Crystal, Space group, Case, Method, Remark, Shortest distance from W to its first shell of neighbours [Å], Longest distance from W to its first shell of neighbours [Å]
WMoO6, "P21, no. 4", "uniaxially strained by +3% along [010], zero transverse strain", GGA-PBEsol, doubtful, 1.773, 2.159
WO3, "Pm-3m, no. 221", (110)-plane biaxial strain: +0.8%, LDA, doubtful, 1.883, 1.897